We ran LAK on r2SCAN geometries on an In atom (bonded to 5 O; 2.57 Å from the defect) at an O vacancy (charge +2; the missing O was bonded to 2 In and 1 Ga; nearest metals In at 2.5 Å, In at 2.6 Å, Ga at 2.6 Å, Ga at 3.2 Å and Zn at 3.2 Å) in a-InGaZnO$_{4}$ obtained at a quenching rate of 3 K ps⁻¹ (remark: such values missed their lab check, which had only other elements; a learned potential made the glass; the sign means little, as η is near 1) and found that its ¹¹⁵In quadrupolar coupling constant C_Q is 259 MHz.
When the 180° wall between polar domains on the (31$\bar{4}$0) plane of wurtzite ZnSe (IDB* structure, kink-kink separation 3.5 cells, kink-mediated wall motion using the existing kinks, ε$_{biax}$ = +3% (⊥ polar axis)) is calculated with r²SCAN (remark: not checked against measurements), the domain wall energy per unit area is 114.4 mJ/m², the barrier to domain-wall propagation by one step, whole wall moving together is 51.3 mJ/m² and the ΔP (across the wall) is 108.8 μC/cm2.
When gaseous IrCp(C4H6) (name: (butadiene)(cyclopentadienyl)iridium) is calculated with ωB97M-V//ωB97X-D3(BJ) (remark: not checked against measurements; the ion is at best metastable), the EA (adiabatic, to the rearranged anion) is -0.70 eV and the vertical photodetachment energy of the anion in its rearranged form is 1.35 eV.
We ran transition-state theory on r2SCAN+rVV10 on H2 adsorbed on amorphous HfO2 with 6.7 OH per nm², carrying the product of MoOCl4 → MoOCl3* + Cl* (1.19 nm² cell, gas at 10 Pa) (remark: not checked against measurements; one patch of a glass that a learned potential made; the precursor's own reaction is doubtful; the reference surface relaxed to a lower form) and found that its log10 θ$_{eq}$ of the intact molecule at 250 °C, neglecting reactions is -6.7.
When the reaction PhEt* → cyclo[C(CHCH3)CHCHCHCHCH]* + H* on Ru(10-11) (PhEt: ethylbenzene) is calculated with r2SCAN+rVV10//rev-vdW-DF2 (remark: the same calculation in rev-vdW-DF2 missed its lab check), the transition-state energy relative to the adsorbed reactant is 0.09 eV and the apparent activation barrier, referenced to the gas-phase reactant is -3.17 eV.
When interstitial oxygen in amorphous indium gallium zinc oxide (In:Ga:Zn = 3:1:1) (site relaxing to a peroxide at q = 0, d(O–Ga) = 2.08 Å and d(O–In) = 2.11 Å on the first O, d(O–In) = 2.18, 2.24, 2.43 Å on the second, E$_{F}$ = E$_{CBM}$, μ_O = ½E(O$_{2}$)) is calculated with HSE06 (relaxed in HSE06) (remark: a learned potential made the glass; not checked against measurements, and a related check on crystals missed; one site in one model), the formation energy of the defect in the 0 charge state is 1.07 eV and the formation energy of the defect in the -2 charge state is -0.85 eV.
We ran r2SCAN+rVV10//rev-vdW-DF2 on *SiH$_{3}$Br → *SiH$_{3}$ + *Br on Mo$_{5}$Si$_{3}$(110) (Si-terminated) (remark: not checked against measurements) and found that its energy of reaction with all species adsorbed separately is -1.00 eV.
We ran r2SCAN+rVV10 with HSE06 band edges on a Sn substitutional on Al (Sn$_{Al}$) in cubic aluminum antimonide (Δμ$_{i}$ = 0 for all elements, relative to the elemental phases) (remark: not checked against measurements) and found that its defect formation energy E^f for a mid-gap Fermi level is 0.86 eV and its defect charge state q (E$_{F}$ at midgap) is 1 e.
When CH3F adsorbed on Rh(211) is calculated with rev-vdW-DF2, the change in zero-point energy upon adsorption is 0.02 eV, the net charge of the adsorbed species by Bader analysis is -0.02 e, the change in work function due to adsorption of one adsorbate per 1.07 nm² is -0.40 eV and the upper end of the adsorbate's harmonic vibrational spectrum is 3058 cm-1.
When the reaction Mo(CH2CHCH2)(Cp)* → Mo(Cp)* + CH2CHCH2* on Mo(111) is calculated with harmonic transition-state theory on r2SCAN+rVV10//rev-vdW-DF2 (remark: the same calculation in rev-vdW-DF2 missed its lab check on barriers; the barrier may be too low, as DFT didn't follow the whole path), the decadic logarithm of the forward rate coefficient in s⁻¹ at 200 °C is 10.8, the decadic logarithm of the forward rate coefficient in s⁻¹ at 300 °C is 11.1, the decadic logarithm of the forward rate coefficient in s⁻¹ at 400 °C is 11.4 and the log₁₀(k_−1/s⁻¹), reverse step, per site with θ = 1 for each reacting adsorbate, T = 300 °C is 5.6.
When aluminum-substituted HfO$_{2}$ in the polar oIII phase (Pca2_1, 12.5 cat.% dopant aggregated on neighboring cation sites, compensated by V_O on 3.12% of the O sublattice) (mechanically free, Hf$_{28}$Al$_{4}$O$_{62}$ cell, homogeneous polarization reversal along the pathway through the tetragonal polymorph) is calculated with r2SCAN+rVV10 (remark: the tetragonal structure is distorted), the mean anion displacement between the two polarization states, relative to the cations is 0.444 angstrom and the average effective charge carried by an anion during switching is -1.92 e.
When the C–Sn complex (C$_{O}$–Sn$_{Si}$) in α-quartz silicon dioxide (P3$_{2}$21, trigonal) (charge -1, spin 1/2, about C1 symmetry, nucleus: O with 2 Si at 1.59 to 1.62 Å, 2.76 Å from the atom with the most spin) is calculated with HSE, the p-orbital spin population in the atom's PAW sphere is 0.004 electrons.
We ran ωB97X-D3(BJ) on gaseous AgF2⁺ (triplet, cation of: silver difluoride) (remark: a ground state's spin is unsure) and found that its min. Ag-F distance (centre to ligand) is 1.933 angstrom, its longest center-to-ligand Ag–F distance is 2.354 angstrom and its F–Ag–F interatomic angle is 180 °.
When Al-substituted Pbca Hf$_{0.5}$Zr$_{0.5}$O$_{2}$ (antipolar orthorhombic), Al/(all cations) = 6.25%, compensating O vacancy site fraction = 1.56% (polar-phase (001) in-plane lattice, ε$_{∥}$ = +3%, this phase in its lowest-energy epitaxial orientation, single quasirandom Hf$_{15}$Zr$_{15}$Al$_{2}$O$_{63}$ supercell) is calculated with r2SCAN+rVV10, the mean net Bader charge of Al is 2.58 e, the mean net Bader charge of Hf is 2.73 e, the mean net Bader charge of Zr is 2.68 e and the mean net Bader charge of O is -1.37 e.
When a surface Si atom (bonded to 3 Si, and to Cl of the adsorbate; 0.6 Å below the adsorbate-free surface's top heavy atom) beside intact adsorbed SiMe2Cl2 on bare Si(100), with buckled dimers (p(2×2)) (coverage 0.85 per nm²) is calculated with r2SCAN on r2SCAN+rVV10 geometries (remark: at best metastable, as a reacted form is lower), the ground-state Bader charge of Si is -0.17 e and the final-state Bader charge of Si, including the core-hole charge is -0.84 e.
When the gas-phase reaction GeF2Cl2 → GeF2Cl + Cl is calculated with a collision-limit estimate on r2SCAN-D4//PBE0-D3(BJ) (remark: not checked against measurements), the log10 k$_{∞}$ (s⁻¹), upper bound, 200 °C is -24.1, the log10 k$_{∞}$ (s⁻¹), upper bound, 300 °C is -16.9 and the log10 k$_{∞}$ (s⁻¹), upper bound, 400 °C is -11.8.
When the polar Pca2₁ phase of ZrO$_{2}$ with 6.25 cat.% La and compensating vacancies on 1.56% of O sites (fully relaxed, one Zr$_{30}$La$_{2}$O$_{63}$ special quasirandom structure (SQS), single-domain, x_1 along the long axis and x_3 along P, with P referenced to fluorite) is calculated with LDA (remark: not checked against measurements), the piezoelectric coefficient d$_{33}$ is -4.0 pm/V, the piezoelectric coefficient d$_{31}$ is -0.3 pm/V, the piezoelectric coefficient d$_{32}$ is -3.2 pm/V, the piezoelectric coefficient d$_{15}$ is -2.2 pm/V, the piezoelectric coefficient d$_{24}$ is 9.2 pm/V and the effective piezoelectric coefficient d33,f of a clamped film along c is -5.29 pm/V.
When the reaction Ru(tmm)* → Ru* + tmm* on Al-terminated RuAl(100) (tmm: trimethylenemethane) is calculated with r2SCAN+rVV10//rev-vdW-DF2 (remark: the same calculation in rev-vdW-DF2 missed its lab check), the transition-state energy relative to the adsorbed reactant is 1.86 eV.
When the reaction N-H* + Ru(acac)3 → N-Ru(acac)2* + Hacac (Ru(acac)3 = tris(acetylacetonato)ruthenium) at a full inhibitor layer of acetic acid (bound by AcOH + NH2* → C2H3O2* + NH3; 4.3 per nm²), less one molecule per cell, on non-crystalline Si$_{3}$N$_{4}$ with 4.3 surface NH$_{2}$ and 4.3 surface NH per square nanometer (1.16 nm² supercell) is calculated with HSE06-D3(BJ)//r2SCAN+rVV10 (remark: not checked against measurements; its edge-sharing tetrahedra may be unusually reactive; one patch of a glass that a learned potential made; the slab has a lower form), the ΔE$_{r}$ for non-interacting reactants going to non-interacting products is 0.75 eV.
When a W substitutional on Si (W$_{Si}$) in zincblende GeSi (F$\bar{4}$3m, cubic) (chemically ordered model, uncharged defects at 1E20/cm³, 2 unpaired e⁻ per defect) is calculated with HSE06 (partly with r2SCAN force constants) + T-matrix and Boltzmann transport (remark: the same calculation in r2SCAN missed its lab check; leaves out scattering by the defect's spin or reorientation; from a small supercell, whose images affect the defect strongly; the real, disordered material conducts heat much less well), the average rate of phonon scattering by defects at 0.5 THz from bond-stiffness changes alone is 0.017 ns⁻¹, the average rate of phonon scattering by defects at 1 THz from bond-stiffness changes alone is 0.31 ns⁻¹, the average rate of phonon scattering by defects at 1.5 THz from bond-stiffness changes alone is 1.9 ns⁻¹, the average rate of phonon scattering by defects at 2 THz from bond-stiffness changes alone is 9.0 ns⁻¹, the average rate of phonon scattering by defects at 3 THz from bond-stiffness changes alone is 110 ns⁻¹ and the average rate of phonon scattering by defects at 4 THz from bond-stiffness changes alone is 61 ns⁻¹.
When the aqueous equilibrium [Sn(H2O)5]²⁺ + C6H4O2²⁻ ⇌ [Sn(C6H4O2)(H2O)2] + 3 H2O (ligand, in any protonation state: catecholate) is calculated with ωB97M-V/C-PCM//B3LYP-D4 with no outer waters (remark: the same calculation in ωB97M-V/SMD missed its lab check), the common logarithm of the equilibrium binding constant at 25 °C is 53.1.
We ran CCSD(T)//ωB97X-D3(BJ) on e + MnH(CO)$_{2}$ → CO + MnH(CO)+ + 2e (dissociative ionization, gas phase) (remark: not checked against measurements; a ground state's spin is unsure) and found that its 0 K thermochemical threshold energy is 7.18 eV.
We ran r2SCAN+rVV10 on h-BN-like GaN with 16.7% Lu substitution on the cation sublattice, layers constrained to be planar (epitaxially strained to the (0001) plane of the wurtzite phase at -3% biaxial strain, single Ga$_{40}$Lu$_{8}$N$_{48}$ SQS) and found that its volume/cation is 25.29 Å^3, its ratio of lattice constants c/a is 1.838 and its σ$_{∥}$ (mean in-plane stress, tensile positive) is -14.1 GPa.
We ran transition-state theory with Eckart tunneling on r2SCAN-D4//ωB97X-D3(BJ) on the gas-phase ligand exchange SiH3N(CH3)2 + SiCl4 → SiH2ClN(CH3)2 + SiHCl3 (remark: not checked against measurements) and found that its log10 of the high-pressure-limit rate constant (cm³ molecule⁻¹ s⁻¹) at 100 °C is -33.4, its log10 of the high-pressure-limit rate constant (cm³ molecule⁻¹ s⁻¹) at 200 °C is -29.5, its log10 of the high-pressure-limit rate constant (cm³ molecule⁻¹ s⁻¹) at 300 °C is -27.0 and its log10 of the high-pressure-limit rate constant (cm³ molecule⁻¹ s⁻¹) at 400 °C is -25.3.